Calculated properties

Within r2SCAN, an O atom (bonded to 3 Ga; 3.29 Å from the defect) at an O vacancy (charge 0; the missing O was bonded to 3 Ga; nearest metals Ga at 1.6 Å, Ga at 1.7 Å, Ga at 1.8 Å, Ga at 3.2 Å and Ga at 3.4 Å) in amorphous-phase Ga2O3 (remark: not checked against measurements; a learned potential made the glass; with the core hole its sign may differ) is found to have an initial-state O 1s binding-energy shift (relative to its element's mean in the defect-free film) of 0.11 eV and an initial-state O 1s binding-energy shift (relative to the same atom without the defect) of -0.23 eV.